## InGaPSb [P2221]
HSE06 hybrid DFT results
volume: 27 Å³ per atom

## orthorhombic La2ZrScGe2 [Immm], at 2 gigapascals
r2SCAN+D3(BJ)-ATM results
volume: 25 Å³ per atom

## rhombohedral Mg5Sn3Se8 [R-3m]
GGA-PBEsol results
volume: 23 Å³ per atom

## tetragonal ScPt2Zn [I4/mmm]
MACE-MPA-0 (machine-learned potential) results
volume: 16 Å³ per atom

## orthorhombic SrGa2S2Se2 [Cccm]
GGA-PBEsol results
volume: 25 Å³ per atom

## tetragonal Nb2VBi [P4/mmm]
OFR2 results
volume: 18 Å³ per atom

## tetragonal Li2GaBTe4 [I-4]
r2SCAN meta-GGA results
volume: 27 Å³ per atom

## VO2At [Cmcm]
r2SCAN+D3(BJ) results
volume: 20 Å³ per atom